Calculated properties

compound & space group & system & theory & result \\
\hline
V$_2$ZrN & P4/nmm & keeping the ZrTa$_2$N lattice & rSCAN & density of states within about 0.2 eV of the Fermi energy 0.917 states/eV per atom \\
Cu$_2$Mg$_2$Sr & I4/mmm & - & HSE06 hybrid DFT & density of states within about 0.2 eV of the Fermi energy 0.472 states/eV per atom; VRH shear modulus G 9.66 GPa; VRH-averaged elastic modulus E 26.86 GPa; c$_{11}$ 43.51 GPa; c$_{12}$ 40.61 GPa; c$_{13}$ 35.87 GPa \\